Computed values

When the (201) face of AlCaNi$_{4}$ (Cmmm) (spin-paired calculation) is calculated with GGA-PBEsol, the WF is 3.95 eV.
When the (103) face of Cu$_{2}$NiZn$_{2}$ (I4/mmm) (spin-paired calculation) is calculated with r²SCAN, the WF is 4.56 eV.
We ran GGA-PBEsol on the (001) face of δ′-NTi$_{2}$ and found that its WF is 3.62 eV.
We ran r²SCAN on the (110) face of ReTa$_{2}$ (I4/mmm) and found that its WF is 4.66 eV.
We ran r²SCAN on the (151) face of AlPt$_{5}$Zr (Cmmm) and found that its WF is 4.97 eV.
We ran r²SCAN on the (150) face of GeLaPb (Cmcm) and found that its WF is 3.45 eV.
We ran r²SCAN on the (001) face of BiMg$_{5}$Pd$_{5}$Rh (Pmmm) and found that its WF is 4.21 eV.
When the (110) surface of MoGeSb (P4/nmm) is calculated with GGA-PBEsol, the WF is 4.60 eV.